[ωB97M-V/C-PCM//B3LYP-D4 with no outer waters and a literature proton hydration energy] dissociation of aqueous [Zr(H3SiO4)2(OH)2(H2O)3] into [Zr(H3SiO4)2(OH)3(H2O)]⁻, H⁺ and H2O, ligand, in any protonation state: silicate (remark: the same calculation in ωB97M-V/SMD missed its lab check): negative base-10 logarithm of the acid dissociation constant at 25 °C = 2.3
[PBE0-D3(BJ)/SMD//B3LYP-D4 with 12 explicit outer waters] the aqueous equilibrium [Sr(C2H6O7P2)(H2O)5] + 2 H2O ⇌ [Sr(C2H5O7P2)(H2O)7]⁻ + H⁺, ligand, in any protonation state: 1-hydroxyethane-1,1-diphosphonate (remark: the same calculation in ωB97M-V/SMD missed its lab check; the method's mean absolute error on like measurements is 2.2 log units): negative base-10 logarithm of the acid dissociation constant at 25 °C = 7.9
[r2SCAN-D4/SMD//B3LYP-D4 with 12 explicit outer waters] the aqueous equilibrium [Hf(H3SiO4)(OH)(H2O)5]²⁺ ⇌ [Hf(H3SiO4)(OH)2(H2O)3]⁺ + H2O + H⁺, ligand, in any protonation state: silicate (remark: the same calculation in ωB97M-V/SMD missed its lab check; the method's mean absolute error on like measurements is 2.6 log units): negative base-10 logarithm of the acid dissociation constant at 25 °C = -1.7
[DLPNO-CCSD(T)/CBS//B3LYP-D4 plus ωB97M-V/SMD solvation with no outer waters and a literature proton hydration energy] reaction [Bi(SO4)(H2O)6]⁺(aq) ⇌ [Bi(SO4)(OH)(H2O)5](aq) + H⁺(aq), ligand, in any protonation state: sulfate (remark: the same calculation in ωB97M-V/SMD missed its lab check; the method's mean absolute error on like measurements is 4.4 log units): negative base-10 logarithm of the acid dissociation constant at 25 °C = 1.5
[PBE0-D3(BJ)/SMD//B3LYP-D4 with no outer waters and a literature proton hydration energy] the aqueous equilibrium [Te(HPO4)(OH)5]⁻ ⇌ [Te(PO4)(OH)5]²⁻ + H⁺, ligand, in any protonation state: phosphate (remark: the same calculation in ωB97M-V/SMD missed its lab check; the method's mean absolute error on like measurements is 4.1 log units): negative base-10 logarithm of the acid dissociation constant at 25 °C = 8.9
[r2SCAN-D4/SMD//B3LYP-D4 with 12 explicit outer waters] aqueous-phase process [Ce(C4H4O6)(H2O)6]⁺ + H2O → [Ce(C4H4O6)(OH)(H2O)6] + H⁺, ligand, in any protonation state: L-tartrate (remark: the same calculation in ωB97M-V/SMD missed its lab check; the method's mean absolute error on like measurements is 2.6 log units; Ce's f orbital was held fixed, which can move it by several kJ/mol): negative base-10 logarithm of the acid dissociation constant at 25 °C = 4.1
[PBE0-D3(BJ)/SMD//B3LYP-D4 with no outer waters and a literature proton hydration energy] LaCl2(H2O)7+ = LaCl2(OH)(H2O)4 + 2 H2O + H+ (aqueous) (remark: the same calculation in ωB97M-V/SMD missed its lab check; the method's mean absolute error on like measurements is 4.1 log units): negative base-10 logarithm of the acid dissociation constant at 25 °C = 12.9
[r2SCAN-D4/SMD//B3LYP-D4 with no outer waters and a literature proton hydration energy] dissociation of aqueous [WO2(H3SiO4)2(H2O)2] into [WO2(H3SiO4)2(OH)]⁻, H⁺ and H2O, ligand, in any protonation state: silicate (remark: the same calculation in ωB97M-V/SMD missed its lab check; the method's mean absolute error on like measurements is 4.0 log units): negative base-10 logarithm of the acid dissociation constant at 25 °C = 2.4
[r2SCAN-D4/SMD//B3LYP-D4 with 12 explicit outer waters] loss of H⁺ from [Y(H3SiO4)(H2O)7]²⁺ to form [Y(H3SiO4)(OH)(H2O)6]⁺ in aqueous solution, ligand, in any protonation state: silicate (remark: the same calculation in ωB97M-V/SMD missed its lab check; the method's mean absolute error on like measurements is 2.6 log units): negative base-10 logarithm of the acid dissociation constant at 25 °C = 5.3
[ωB97M-V/SMD//B3LYP-D4 with 12 explicit outer waters] aqueous-phase process [Ca(C3H3O4)(H2O)6]⁺ + H2O → [Ca(C3H2O4)(H2O)7] + H⁺, ligand, in any protonation state: malonate (remark: this method missed its lab check; the method's mean absolute error on like measurements is 1.6 log units): negative base-10 logarithm of the acid dissociation constant at 25 °C = 3.5, ΔrG⦵(25 °C) = 19.7 kJ mol⁻¹
[ωB97M-V/C-PCM//B3LYP-D4 with no outer waters and a literature proton hydration energy] acid dissociation [B(C6H5O2)(OH)2] ⇌ [B(C6H4O2)(OH)2]⁻ + H⁺ in water, ligand, in any protonation state: catecholate (remark: the same calculation in ωB97M-V/SMD missed its lab check): negative base-10 logarithm of the acid dissociation constant at 25 °C = 2.5
[PBE0-D3(BJ)/SMD//B3LYP-D4 with no outer waters and a literature proton hydration energy] reaction [Sr(C2H4NO2)(H2O)7]⁺(aq) ⇌ [Sr(C2H4NO2)(OH)(H2O)6](aq) + H⁺(aq), ligand, in any protonation state: glycinate (remark: the same calculation in ωB97M-V/SMD missed its lab check; the method's mean absolute error on like measurements is 4.1 log units): negative base-10 logarithm of the acid dissociation constant at 25 °C = 18.4
[r2SCAN-D4/SMD//B3LYP-D4 with no outer waters and a literature proton hydration energy] the aqueous equilibrium [Zr(C2O4)(H2O)6]²⁺ ⇌ [Zr(C2O4)(OH)(H2O)4]⁺ + H2O + H⁺, ligand, in any protonation state: oxalate (remark: the same calculation in ωB97M-V/SMD missed its lab check; the method's mean absolute error on like measurements is 4.0 log units): negative base-10 logarithm of the acid dissociation constant at 25 °C = -4.5